Calculated properties

O₄TaTi (Pnc2) by PET-OMat-S (machine-learned potential) (remark: without LO-TO splitting) => highest Γ-point phonon frequency 709 cm-1